Calculated properties

Mn<sub>2</sub>CoH<sub>5</sub> (#107) was studied in r²SCAN+rVV10, where its volume equals 7.3 Å³/atom.
Within DFT-r2SCAN, LaNiGe (#62) is found to have a shear modulus of 41 GPa and a Young's modulus of 105 GPa.
Within DFT-r2SCAN, Co<sub>2</sub>InTeSe<sub>2</sub> (#119) is found to have a net moment of 0.00 μB/atom.
B4C (Cm) was studied in AFQMC on cohesion (against r²SCAN+rVV10), where its correction by AFQMC to the cohesive energy equals -0.28 eV per atom.
K<sub>4</sub>Si<sub>5</sub> (#79) was studied in DFT-r2SCAN, where its energy of formation equals -0.04 eV/atom.
Within r²SCAN+U+rVV10, VCl<sub>2</sub> (#58) is found to have a net moment of 0.00 μB/atom.
CoMnF<sub>6</sub> (#2) (element: Co) was studied in r²SCAN+U+V (U and V by linear response), where its band gap by r2SCAN+U+V equals 2.98 eV.
Within r²SCAN+rVV10, CsGaSe<sub>2</sub>-mC16 is found to have an energy of formation of -1.16 eV/atom.
Within DFT-r2SCAN, K<sub>3</sub>Ca<sub>2</sub>MnBi<sub>3</sub> (#129) is found to have a volume of 37.5 Å³/atom.
Within DFT-r2SCAN, Ba<sub>2</sub>La<sub>3</sub>As<sub>4</sub> (#164) is found to have a density of 4.99 g/cm³, a cohesive energy of 4.61 eV/atom and a states at Fermi level of 0.233 per eV per atom.
Within r²SCAN+rVV10, Cs<sub>6</sub>PtSeI<sub>2</sub> (#99) is found to have an energy above competing phases of 55 meV/atom.
Within r²SCAN+rVV10, CdO (#194) is found to have an energy of formation of -1.24 eV/atom. Experimentally, CdO (monteponite, Fm-3m) has a formation enthalpy of -61.7 kcal/mol (298 K).
CsCoCrF<sub>6</sub> (#12) was studied in r²SCAN+U, where its calculated band gap equals 2.60 eV.
Co2AlB2 (Cmmm) was studied in DFT-r2SCAN, where its volume equals 8.8 Å³/atom.
YBr<sub>3</sub> (#194) was studied in DFT-HSE06, where its calculated least direct gap equals 4.44 eV.
Within DFT-r2SCAN, CsPrZnTe3 (Cmcm) (remark: 4f moments left out) is found to have a net moment of 0.00 μB/atom.
Within HSEsol, NbS4 (C2/m) is found to have a volume of 23.5 Å³/atom.
ZnInNTe (#33) was studied in DFT-r2SCAN, where its net moment equals 0.00 μB/atom.
Within DFT-r2SCAN, CsBaSrReO<sub>6</sub> (#7) is found to have a net moment of 0.00 μB/atom.
Eu2RhPd2Si3 (Amm2) was studied in DFT-r2SCAN, where its largest atomic moment equals 6.72 μB, its magnetisation equals 0.00 T, its size of the spin polarisation at Fermi level equals 0.0 % and its lead of parallel spins over the best other order equals -7 meV per magnetic atom.
FeVO3(OH) (P21/c) was studied in r²SCAN+U, where its volume equals 9.7 Å³/atom.
Si<sub>2</sub>O<sub>3</sub>F<sub>2</sub> (#199) was studied in DFT-r2SCAN, where its net moment equals 0.00 μB/atom.
CsRb<sub>3</sub>Au<sub>4</sub> (#221) was studied in DFT-PBE, where its energy of formation equals -0.27 eV/atom.
Within r²SCAN+U+rVV10, MnO(OH) (#36) is found to have a net moment of 0.00 μB/atom.